Calculated properties

Ca2PdZn [P4/mmm]
functional: r2SCAN meta-GGA
unscreened plasma energy of free electrons: 5.97 eV
least unscreened plasma energy over polarisations: 5.28 eV
lowest plasmon: 10.11 eV
plasmonic quality −ε1/ε2 at 633 nm: 1.2
sunlight absorbed by an opaque piece: 31 %
daylight through a 10 nm film: 52 %

Mg4Ga5 [C2/m]
functional: r2SCAN meta-GGA
unscreened plasma energy of free electrons: 5.98 eV
least unscreened plasma energy over polarisations: 5.28 eV
lowest plasmon: 13.23 eV
plasmonic quality −ε1/ε2 at 633 nm: 0.55
sunlight absorbed by an opaque piece: 24 %
daylight through a 10 nm film: 9 %

Sc5HfN4 [C2/m]
functional: r2SCAN meta-GGA
unscreened plasma energy of free electrons: 2.71 eV
least unscreened plasma energy over polarisations: 1.90 eV
lowest plasmon: 13.98 eV
plasmonic quality −ε1/ε2 at 633 nm: 0.15
sunlight absorbed by an opaque piece: 50 %
daylight through a 10 nm film: 45 %

Al₃Cu₂Ba [Cmcm, No. 63]
functional: r2SCAN meta-GGA
unscreened plasma energy of free electrons: 3.04 eV
least unscreened plasma energy over polarisations: 1.94 eV
lowest plasmon: 11.97 eV
sunlight absorbed by an opaque piece: 42 %
daylight through a 10 nm film: 18 %
width of hyperbolic range: 0.00 eV

Ni₂CaP₂ [I4/mmm, No. 139]
functional: r2SCAN meta-GGA
unscreened plasma energy of free electrons: 4.69 eV
least unscreened plasma energy over polarisations: 4.36 eV
sunlight absorbed by an opaque piece: 50 %
daylight through a 10 nm film: 40 %
mean interband ε2 from 800 to 2500 nm: 19

Rh₅Sc₂Si [Pbam, No. 55]
functional: r2SCAN meta-GGA
unscreened plasma energy of free electrons: 3.32 eV
least unscreened plasma energy over polarisations: 2.72 eV
lowest plasmon: 11.34 eV
sunlight absorbed by an opaque piece: 43 %
daylight through a 10 nm film: 18 %
width of hyperbolic range: 0.00 eV

Rh₄BaB₄ [P4₂/n, No. 86]
functional: r2SCAN meta-GGA
unscreened plasma energy of free electrons: 2.96 eV
least unscreened plasma energy over polarisations: 2.02 eV
lowest plasmon: 18.77 eV
sunlight absorbed by an opaque piece: 48 %
daylight through a 10 nm film: 24 %
width of hyperbolic range: 0.00 eV

TaRh6Zn5 [Cmmm]
functional: r2SCAN meta-GGA
unscreened plasma energy of free electrons: 4.21 eV
least unscreened plasma energy over polarisations: 3.80 eV
lowest plasmon: 14.30 eV
sunlight absorbed by an opaque piece: 44 %
daylight through a 10 nm film: 23 %
width of hyperbolic range: 0.00 eV